According to revTPSS, Ag2 Ca1 Cl6 Sn1 (No. 146) has a theoretical E_gap of 3.1 eV. At the HSE06 hybrid DFT level, Cu1 Ir2 Zr1 (No. 123) shows a lowest Γ-point phonon frequency excluding acoustic modes (imaginary reported as negative) of 111.0 cm-1.